Calculated properties

* Y2ScGaN4 (R-3m): MACE-MPA-0 (machine-learned potential) heat of formation -1.30 eV per atom
* BaSnPCl, two-dimensional structure: PBE calculated energy band gap 1.21 eV
* Zn4S3Se (Cm), (010) surface, 9.8 Å film: HSE06@PBE calculated energy band gap 3.22 eV
* ordered Ge$_{1.5}$Si$_{1.5}$N$_{4}$ (R$\bar{3}$m), boron-for-germanium substitution (6-fold site), 1 in 6: PBE net magnetic moment of the simulation cell (spin only) 1 μB, highest spin moment of any atom 0.273 μB
* antimony(III) iodide (SbI$_{3}$), two-dimensional structure: PBE0@PBE E$_{vac}$ − E$_{CBM}$ 3.52 eV
* molybdenum monophosphide (MoP) (P6$_{3}$/mmc), (10$\bar{1}$0) facet, 8.3 Å film: PW91 work function φ 4.79 eV
* boron monoarsenide (BAs) (P6$_{3}$/mmc), two-dimensional structure, 1 layer: LDA ionization energy 5.11 eV
* Heusler NbRu$_{2}$Al (110), 6.5 Å film: PBEsol average DOS within approximately ±0.2 eV of the Fermi level 0.748 states/eV per atom